Calculated properties

InGaBAs3 (space group P3m1), Se-on-As substitution (next to 3 B and 1 Ga), site fraction 1/12
functional: DFT (PBE)
remark: doubtful
density of states within about 0.4 eV of the Fermi level: 0.159 states/eV per atom

Fe5Co2 (space group Fmmm), under +1.2% of biaxial strain in the (001) plane ({110} on the underlying cubic axes)
functional: WC
density of states within about 0.4 eV of the Fermi level: 0.877 states/eV per atom
spin polarisation near the Fermi level: -33.50 %
largest spin moment on one atom: 2.663 μB

pyrite-type osmium diselenide, neutral Os-on-Se antisite, supercell of 24 atoms
functional: DFT (PBEsol)
remark: doubtful
density of states within about 0.4 eV of the Fermi level: 0.253 states/eV per atom

ZrTa4C5 (space group R-3m)
functional: revTPSS
density of states within about 0.4 eV of the Fermi level: 0.274 states/eV per atom

MoRu2Al (space group Fm-3m), Ga-on-Al substitution, site fraction 1/8
functional: DFT (PBE)
density of states within about 0.4 eV of the Fermi level: 0.784 states/eV per atom

Li3Mg2 (space group P-1), neutral Mg vacancy, 35-atom cell
functional: DFT (PBE)
density of states within about 0.4 eV of the Fermi level: 0.465 states/eV per atom

NbSiC2 (space group P3m1), N substituting for C (site 1 of 6), 16.7% N
functional: revPBE
density of states within about 0.4 eV of the Fermi level: 0.402 states/eV per atom

HfMoSi (space group Pnma)
functional: DFT (PBE)
density of states within about 0.4 eV of the Fermi level: 0.434 states/eV per atom

Heusler LiAg2Sn (space group Fm-3m), Cd-on-Ag substitution, doped with 25% cadmium
functional: PBE+D3(BJ)
density of states within about 0.4 eV of the Fermi level: 0.220 states/eV per atom

LuAu2In (space group Fm-3m)
functional: DFT (r2SCAN)
density of states within about 0.4 eV of the Fermi level: 0.353 states/eV per atom

Co2IrAl3 (space group P-3m1)
functional: DFT-LDA
remark: doubtful
density of states within about 0.4 eV of the Fermi level: 0.390 states/eV per atom

Na2HgSn (space group F-43m), Al-on-Hg substitution, site fraction 1/8
functional: DFT (PBEsol)
density of states within about 0.4 eV of the Fermi level: 0.238 states/eV per atom

Cu2TlSe2 (space group I4/mmm), S-on-Se substitution, doped with 10% sulfur
functional: DFT (r2SCAN)
density of states within about 0.4 eV of the Fermi level: 0.490 states/eV per atom

YbC6 (space group P63/mmc)
functional: DFT (r2SCAN)
density of states within about 0.4 eV of the Fermi level: 0.306 states/eV per atom

Ba2HfTaO6 (space group P4/mmm), N substituting for O (next to 2 Ta), 16.7% N
functional: DFT-LDA
density of states within about 0.4 eV of the Fermi level: 0.000 states/eV per atom

ZnAl3C3 (space group R3m)
functional: RPBE
remark: doubtful
density of states within about 0.4 eV of the Fermi level: 0.387 states/eV per atom

IrGa3 (space group P42/mnm)
functional: DFT-LDA
density of states within about 0.4 eV of the Fermi level: 0.220 states/eV per atom

NbWTi2O8 (space group Cmmm), neutral O monovacancy (next to 1 Nb and 2 Ti), supercell of 24 atoms
functional: DFT (PBE)
density of states within about 0.4 eV of the Fermi level: 0.515 states/eV per atom

InGaB6N4P4 (space group Cm)
functional: DFT (PBE)
density of states within about 0.4 eV of the Fermi level: 0.108 states/eV per atom

Cu4SnN4 (space group P-43m), C-on-N substitution, doped with 25% carbon
functional: DFT (PBE)
density of states within about 0.4 eV of the Fermi level: 0.639 states/eV per atom

platinum (space group Fm-3m), neutral Pt self-interstitial, supercell of 27 atoms
functional: DFT (PBE)
density of states within about 0.4 eV of the Fermi level: 1.405 states/eV per atom

W2MoN3 (space group Amm2), neutral Mo-on-W antisite (site 2 of 2), supercell of 30 atoms
functional: DFT (r2SCAN)
density of states within about 0.4 eV of the Fermi level: 0.528 states/eV per atom

Ti2AlC MAX phase, Mn-on-Ti substitution, site fraction 1/16
functional: DFT (PBE)
density of states within about 0.4 eV of the Fermi level: 0.432 states/eV per atom
spin polarisation near the Fermi level: 8.55 %
net spin moment of the cell: 1.719 μB
largest spin moment on one atom: 1.746 μB

RbTiPBr2 (space group P-6m2)
functional: DFT (r2SCAN)
density of states within about 0.4 eV of the Fermi level: 0.269 states/eV per atom

β-diniobium nitride (space group P-31m)
functional: DFT (PBEsol)
density of states within about 0.4 eV of the Fermi level: 0.415 states/eV per atom

Zr (space group Fm-3m)
functional: DFT (PBE)
density of states within about 0.4 eV of the Fermi level: 1.395 states/eV per atom

CoNiSi4 (space group R-3m), neutral Co monovacancy, supercell of 24 atoms
functional: DFT-LDA
density of states within about 0.4 eV of the Fermi level: 0.258 states/eV per atom

HfWCN (space group P3m1)
functional: LAK
density of states within about 0.4 eV of the Fermi level: 0.378 states/eV per atom

orthorhombic NiGe (space group Pnma), (010) surface, 5.1 Å film
functional: DFT (PBE)
density of states within about 0.4 eV of the Fermi level: 0.575 states/eV per atom

S-phase MgCuAl2
functional: PBE+D3
density of states within about 0.4 eV of the Fermi level: 0.259 states/eV per atom

TaNbVN3 (space group P3m1)
functional: DFT (PBE)
density of states within about 0.4 eV of the Fermi level: 0.151 states/eV per atom

HfNbCN (space group R3m)
functional: DFT (r2SCAN)
density of states within about 0.4 eV of the Fermi level: 0.321 states/eV per atom